First-principles data

We ran LAK on B2 YMg (r2SCAN-optimized geometry) and found that its ballistic conductance per area (across the (001) plane) is 0.578 ×10¹⁵ S/m², its ballistic conductance per area (across the (110) plane) is 0.616 ×10¹⁵ S/m² and its ballistic conductance per area (across the (111) plane) is 0.589 ×10¹⁵ S/m².
We ran HSE06 on Au on Si's site in β-Si3N4 in P63/m (charge -2, spin 1/2, about C1 symmetry, nucleus: N with 3 Si at 1.72 to 1.75 Å, 4.65 Å from the atom with the most spin) and found that its net p spin on the atom (in its PAW sphere) is 0.014 electrons.
When an O atom (bonded to 2 Si of the surface) of reacted H2O2 (split into H2O (with no bond to the surface) and O (on Si)) on (111)-oriented silicon with its outermost atoms capped 1:1 by CH3 (θ = 0.87 nm⁻²) is calculated with r2SCAN ΔSCF on r2SCAN+rVV10 geometries (remark: not checked against measurements; other products may be lower), the core-level O 1s binding-energy shift (relative to O bonded to H and O in gaseous H2O2) is -6.04 eV, the initial-state part of the O 1s shift (relative to O bonded to H and O in gaseous H2O2) is -2.46 eV and the final-state (screening) part of the O 1s shift (relative to O bonded to H and O in gaseous H2O2) is -3.58 eV.
We ran PBEsol on HSE06 geometries on Cu on Si's site in α-quartz SiO2 in P3221 (charge 0, spin 3/2, about C2 symmetry, nucleus: Cu with 4 O at 1.78 to 1.79 Å, part of the defect and with the most spin) (remark: transition-metal guests' couplings missed their lab check; the orbital term is left out, and may be large) and found that its axial ⁶³Cu hyperfine coupling b (A∥ = a + 2b) is 1.51 MHz.
When the Σ3 (112)[1-10] symmetric tilt grain boundary in CsCl-type NiAl is calculated with RPBE (remark: not checked against measurements), the work of separation is 3.16 J/m².
We ran r2SCAN+SOC on ZrNi2Al5 in I4/mmm (remark: not checked against measurements) and found that its Fermi surface area summed over both spins is 18.2 Å⁻², its mean Fermi velocity is 6.01 ×10⁵ m/s and its density of states at the Fermi level is 0.289 states/(eV atom).
We ran harmonic transition-state theory on rev-vdW-DF2 on splitting of chemisorbed AlCl3F into adsorbed AlCl3 and a fluorine adatom on Al-terminated Al3Ta(110) (remark: this method missed its lab check on barriers) and found that its log10 of the forward rate constant in s⁻¹ (200 °C) is 9.4, its log10 of the forward rate constant in s⁻¹ (300 °C) is 10.1, its log10 of the forward rate constant in s⁻¹ (400 °C) is 10.5 and its log10 of the backward rate constant in s⁻¹ (300 °C, per site at unit coverages) is 10.7.
We ran scalar-relativistic CCSD(T) on the Sr + Zr system (two neutral atoms in free space) (lowest state found, head-on (180° c.m. scattering), c.m. energies) (remark: not checked against measurements; less sure, as one determinant describes the pair poorly) and found that its distance of closest approach (at 1 eV) is 2.473 Å.
When off-center Si on Ca's site in CaSi in Cmcm is calculated with r2SCAN + defect scattering theory (remark: not checked against measurements), the residual resistivity in the dilute limit (averaged over directions) is 56.9 μΩ cm per at.%, the residual resistivity in the dilute limit (along a) is 43.4 μΩ cm per at.%, the residual resistivity in the dilute limit (along b) is 101 μΩ cm per at.% and the residual resistivity in the dilute limit (along c) is 26.7 μΩ cm per at.%.
When HfCl4 adsorbed on a full inhibitor layer of butanethiol (bound by BuSH + OH* → C4H9S* + H2O; 3.1 per nm²), less one molecule per cell, on amorphous Ta2O5 with 4.7 OH per nm² (1.27 nm² cell, gas at 10 Pa) is calculated with transition-state theory on ωB97M-V//r2SCAN+rVV10 (remark: not checked against measurements; one patch of a glass that a learned potential made; the slab has a lower form; with estimated vibrations), the log10 of the equilibrium fractional coverage by the intact molecule, ignoring reactions (250 °C) is 0.0.
We ran HSE06 on O vacancy near the amorphous SiO2/amorphous InGaZnO4 interface (2-coordinated site (all Si) in amorphous SiO2, 4.3 Å away from interface 2) (remark: one site in one model) and found that its net spin moment (charge state +1) is 1 μB, its shortest distance across the vacancy, Si-Si (charge state +1) is 5.42 Å and its largest Hirshfeld spin of one atom, on Si (charge state +1) is 0.59 μB.
When a Ga atom (neighbours O at 1.81, 1.87 and 1.89 Å; H at 1.53 Å; nearest metal Ga at 3.04 Å; 1.53 Å from the defect) at interstitial H (charge -1; as H on metal; nearest metals Ga at 1.5 Å, In at 2.3 Å, Zn at 2.5 Å, Zn at 2.5 Å and Zn at 3.1 Å) in amorphous In-Ga-Zn-O (In:Ga:Zn = 1:1:4) is calculated with LAK ΔSCF on r2SCAN geometries (remark: not checked against measurements; a learned potential made the glass; usually not the lowest form at this charge; includes a lasting rearrangement of the glass; without the cell's charged background, about 0.2 eV higher per unit of positive charge), the core-level Ga 2p binding-energy shift (relative to its element's mean in the defect-free film) is -0.40 eV.
When an O vacancy near an interface of the Hf0.5Zr0.5O2/SiO2/Si(001) stack (3.7 Å into the amorphous Hf0.5Zr0.5O2 from interface 3, the second interface of SiO2 with Hf0.5Zr0.5O2, at a site bonded to 2 Hf + 1 Zr) is calculated with HSE06 (remark: one site in one model), the net spin moment (charge state +1) is 1 μB, the shortest distance across the vacancy, Hf-Hf (charge state +1) is 3.24 Å and the largest Hirshfeld spin of one atom, on Hf (charge state +1) is 0.42 μB.
When an O atom (of a hydroxyl; neighbours Zn at 2.08 Å (which has 5 O), Zn at 2.15 Å (5 O), In at 2.32 Å (6 O); H at 0.966 Å; 0.97 Å from the defect) at interstitial H (charge +1; as a hydroxyl; nearest metals Zn at 2.5 Å, Zn at 2.5 Å, Zn at 2.5 Å, In at 2.6 Å and Zn at 3.1 Å) in amorphous In-Ga-Zn oxide (In:Ga:Zn = 1:3:6) (1 eV broadening, energy scale calibrated to ZnO's measured peak) is calculated with r2SCAN with a full core hole (remark: such values missed their lab check; a learned potential made the glass), the onset of the O K-edge absorption (where the cross-section reaches 0.25 Mb) is 533.18 eV, the centroid of the O K-edge absorption (over 528 to 548 eV) is 539.50 eV, the peak energy of the O K-edge absorption (1st of 3 peaks) is 534.9 eV, the peak energy of the O K-edge absorption (2nd of 3 peaks) is 539.7 eV and the peak energy of the O K-edge absorption (3rd of 3 peaks) is 544.4 eV.
When a free-standing (010) slab, 0.67 nm thick, of nickel monosilicide in Pnma (4 atomic planes, ordered array of 3.5 H adatoms per nm² on the upper surface) is calculated with r2SCAN (remark: this method missed its lab check on elements' work functions), the work function (mean of the top and bottom faces) is 4.80 eV.
We ran harmonic transition-state theory on rev-vdW-DF2 on SiFI2_ads → SiFI_ads + I_ads on silicon-terminated NbSi2(10-12) (remark: this method missed its lab check on barriers; the saddle has no imaginary mode on a rigid slab; the barrier may be too low, as DFT didn't follow the whole path) and found that its log10 of the forward rate constant in s⁻¹ (200 °C) is 11.8, its log10 of the forward rate constant in s⁻¹ (300 °C) is 11.9, its log10 of the forward rate constant in s⁻¹ (400 °C) is 11.9 and its log10 of the backward rate constant in s⁻¹ (300 °C, per site at unit coverages) is 7.8.
When the reaction Co(acac)2(g) + 2 SiH2I2(g) → CoSi2(s) + 2 CH3CCH(g) + 2 HCHO(g) + 2 CO(g) + H2(g) + 4 HI(g) (acac: acetylacetonate) is calculated with RPBE//rev-vdW-DF2 (remark: this method missed its lab check, putting depositions too far uphill), the electronic reaction energy is 8.25 eV, the reaction free energy with each gas at 1 bar (200 °C) is 1.69 eV, the reaction free energy with each gas at 1 bar (300 °C) is 0.51 eV and the reaction free energy with each gas at 1 bar (400 °C) is -0.66 eV.
When the third transition state in the aqueous cleavage of the Si-O bond of Si(OSiH3)2(OH)-OSiH3 (a cluster model of SiO2) by water (3 further explicit waters, in pure water, associative path; at this point: H transfer) is calculated with B3LYP-D4/C-PCM, the Si-O distance (bond to the leaving group) is 1.854 Å and the magnitude of the imaginary frequency is 549 cm-1.
We ran r2SCAN+rVV10//rev-vdW-DF2 on Al(acac)* → Al* + acac* on the Ru(10-15) surface (acac: acetylacetonate) (remark: this method puts whole depositions too far uphill) and found that its reaction energy (each species adsorbed separately) is 0.39 eV.
We ran r2SCAN-D4//PBE0-D3(BJ) on the gas-phase reaction TaH5 → TaH4 + H (remark: not checked against measurements) and found that its bond dissociation enthalpy at 298 K is 265.5 kJ/mol.
When the gas-phase electron-impact dissociative ionization RuCl(CO)4 + e⁻ → Cl⁺ + Ru(CO)4 + 2e⁻ is calculated with PBE0-D3(BJ)//ωB97X-D3(BJ) (remark: not checked against measurements), the thermochemical threshold energy at 0 K is 15.81 eV.
When the gas-phase reaction Ge(iPrCp)2 → Ge(iPrCp) + iPrCp is calculated with ωB97M-V//PBE0-D3(BJ) (remark: not checked against measurements), the bond dissociation enthalpy at 298 K is 266.4 kJ/mol, the Gibbs energy of reaction at 298 K and 1 bar is 201 kJ/mol, the Gibbs energy of reaction at 500 K and 1 bar is 154 kJ/mol and the Gibbs energy of reaction at 700 K and 1 bar is 108 kJ/mol.
We ran rev-vdW-DF2//PBE0-D3(BJ) on the gas-phase reaction Ir(hfac)(CO)2 → Ir(CO)2 + hfac (hfac: hexafluoroacetylacetonate) (remark: not checked against measurements; spin-orbit coupling is treated only roughly) and found that its reaction enthalpy at 298 K is 464.7 kJ/mol.
When an adlayer of BH on Mo(111) (1.2 nm² cell) is calculated with rev-vdW-DF2, the work function (0.8 per nm²) is 4.30 eV, the mean Bader charge per adsorbate (0.8 per nm²) is -0.76 e, the work function (5.8 per nm²) is 4.66 eV, the mean Bader charge per adsorbate (5.8 per nm²) is -0.67 e, the work function (8.3 per nm²) is 4.76 eV and the mean Bader charge per adsorbate (8.3 per nm²) is -0.65 e.
We ran r2SCAN with a full core hole on an O atom (neighbours In at 2.08 Å (which has 5 O), In at 2.13 Å (6 O), In at 2.16 Å (5 O); 2.86 Å from the defect) at an O vacancy (charge 0; the missing O was bonded to 2 In and 2 Zn; nearest metals Zn at 1.6 Å, Zn at 1.9 Å, In at 2.1 Å, In at 2.5 Å and Ga at 3.4 Å) in amorphous In-Ga-Zn-O (In:Ga:Zn = 2:1:1) (broadening width 1 eV, energies corrected to reproduce the experimental peak in ZnO) (remark: such values missed their lab check; a learned potential made the glass) and found that its onset of the O K-edge absorption (where the cross-section reaches 0.25 Mb) is 531.20 eV, its centroid of the O K-edge absorption (over 528 to 548 eV) is 538.42 eV, its peak energy of the O K-edge absorption (1st of 3 peaks) is 533.1 eV, its peak energy of the O K-edge absorption (2nd of 3 peaks) is 536.4 eV and its peak energy of the O K-edge absorption (3rd of 3 peaks) is 540.3 eV.
We ran HSE06 on AlN (wurtzite, overall cation-site occupancy: Mg 12.5%, Zr 12.5%, dopants only in every other basal plane) (no applied stress or strain, modeled with an Al36Mg6Zr6N48 cell) (remark: the same calculation in r2SCAN+rVV10 missed its lab check) and found that its electromechanical coupling kt² is 10.6 %.
We ran CCSD(T)//ωB97X-D3(BJ) on the gas-phase dissociative ionization e⁻ + SiF2(NHMe) → SiF2 + NHMe⁺ (rearranged) + 2 e⁻ (remark: not checked against measurements) and found that its thermochemical threshold energy at 0 K is 8.23 eV.
We ran rev-vdW-DF2 on r2SCAN+rVV10 geometries on one HF molecule in a-SiBCN containing 8 at.% H (Si28B24N54C8H10 cell) (energetically preferred site in one glass model, centered 2.08 Å from the nearest atom of the unperturbed network, closest approach H–N at 1.63 Å) (remark: not checked against measurements; the glass is a bond-switching model; for the intact gas, which may also react with the glass) and found that its solution energy (from the free gas, negative if bound) is -0.66 eV.
We ran ωB97M-V/C-PCM//B3LYP-D4 on the aqueous reaction H2O + Si(OH)3(OSiF2(OH)) → SiF2(OH)2 + Si(OH)4 (undissociated molecules at 1 mol/L in pure water, no explicit solvent) (remark: checked against only a few measurements) and found that its Gibbs energy of reaction at 25 °C is -1.6 kJ/mol.
When the 180° wall between polar domains on the (11-20) plane of wurtzite BeO (armchair inversion domain boundary) is calculated with HSE06 on r2SCAN+rVV10 geometries (remark: not checked against measurements; small changes of the gap are unreliable), the theoretical band gap (of a single domain, on the supercell's k-mesh) is 9.65 eV, the theoretical band gap (with the walls, on the supercell's k-mesh) is 9.55 eV, the valence band edge relative to a single domain's is 0.08 eV and the conduction band edge relative to a single domain's is -0.02 eV.
When the gas-phase dissociation InMe(OtBu) → In(OtBu) + CH3 is calculated with PBE0-D3(BJ)//ωB97X-D3(BJ) (remark: not checked against measurements), the bond dissociation energy at 0 K is 0.69 eV.
When the reaction Si2H6 → SiH2(SiH3)* + H* (opening one of the surface's Si-Ge bonds) on 2×1 reconstruction of the Si0.5Ge0.5 (100) surface terminated with one hydrogen per dimerized atom (1.22 nm² surface unit cell) is calculated with r2SCAN+rVV10 (remark: one random arrangement of the alloy), the Si-Ge distance at the transition state (a bond that the reaction forms) is 3.46 Å, the H-Si distance at the transition state (a bond that the reaction forms) is 1.74 Å, the Si-H distance at the transition state (a bond that the reaction breaks) is 1.55 Å, the Ge-Si distance at the transition state (a bond that the reaction breaks) is 3.39 Å, the lower bound on the transition state's imaginary frequency is 137 cm-1 and the zero-point correction to the transition-state energy (relative to the separated reactants) is 0.00 eV.